First-principles data

## ScLa3Mg4 [P4/mmm]
DFT-r2SCAN results
lattice constant a: 3.839 Å
lattice constant c: 15.89 Å

## HgCu2GeSe2Te2 [C2], In dopant on a Hg site (In_Hg), 1 in 4
DFT-r2SCAN results
lattice constant a: 12.98 Å
lattice constant b: 6.010 Å
lattice constant c: 5.997 Å
mean distance from the doped site to its 4 nearest neighbours: 2.747 Å
change in volume per atom: 0.933 %

## Al5Pd2Ba [Immm]
DFT-r2SCAN results
lattice constant a: 4.208 Å
lattice constant b: 7.347 Å
lattice constant c: 10.27 Å

## Co4IrRu [Amm2]
DFT-PBEsol results
lattice constant a: 4.088 Å
lattice constant b: 2.596 Å
lattice constant c: 13.16 Å
density: 12.58 g/cm³
mean distance to the nearest neighbour: 2.463 Å
shortest distance between two atoms: 2.427 Å

## AgRh2Ba4 [I-42d], Cu dopant on an Ag site (Cu_Ag), 1 in 4
DFT-r2SCAN results
lattice constant a: 9.816 Å
lattice constant c: 9.481 Å
mean distance from the doped site to its 8 nearest neighbours: 3.420 Å
change in volume per atom: -0.770 %

## InPtF6 [C2/m]
rVV10 results
lattice constant a: 5.413 Å
lattice constant b: 8.257 Å
lattice constant c: 5.361 Å

## RuTiSr2O6 [Fm-3m], Al dopant on a Ru site (Al_Ru), 1 in 4
DFT-r2SCAN results
lattice constant a: 7.797 Å
mean distance from the doped site to its 6 nearest neighbours: 1.942 Å
change in volume per atom: -1.312 %

## Cu2Pd9Cr [P4/mmm]
DFT-PBEsol results
remark: not the ground state
lattice constant a: 3.824 Å
lattice constant c: 11.43 Å

## ZrHf3S6Se2 [Pm]
r2SCAN+D3(BJ) results
lattice constant a: 6.351 Å
lattice constant b: 3.670 Å
lattice constant c: 11.94 Å

## benitoite-type BaSi4O9
DFT-r2SCAN results
lattice constant a: 6.511 Å
lattice constant c: 9.376 Å

## Ag3PdLa4 [P4/mmm], Pt dopant on an Ag site (Pt_Ag) (14-fold site), 1 in 12
DFT-r2SCAN results
lattice constant a: 3.759 Å
lattice constant c: 15.08 Å
mean distance from the doped site to its 14 nearest neighbours: 3.472 Å
change in volume per atom: -1.114 %

## Sr2Au4AlSn3 [P-4m2]
DFT-PBEsol results
lattice constant a: 4.560 Å
lattice constant c: 11.29 Å

## M'-TaGdO4, Hf dopant on a Ta site (Hf_Ta), 25% Hf
DFT-PBEsol results
lattice constant a: 5.170 Å
lattice constant b: 5.455 Å
lattice constant c: 5.336 Å
mean distance from the doped site to its 6 nearest neighbours: 2.102 Å
change in volume per atom: 0.294 %

## GaAg3Y4 [R-3m]
DFT-r2SCAN results
lattice constant a: 5.104 Å
lattice constant c: 25.14 Å

## Zn6CaSr5 [Cmmm]
DFT-r2SCAN results
lattice constant a: 5.440 Å
lattice constant b: 16.32 Å
lattice constant c: 7.709 Å
density: 4.223 g/cm³
mean distance to the nearest neighbour: 3.283 Å
shortest distance between two atoms: 3.249 Å

## Pd4CaGe2 [P4_2/mnm]
DFT-r2SCAN results
lattice constant a: 7.916 Å
lattice constant c: 3.838 Å
density: 8.438 g/cm³
mean distance to the nearest neighbour: 2.593 Å
shortest distance between two atoms: 2.512 Å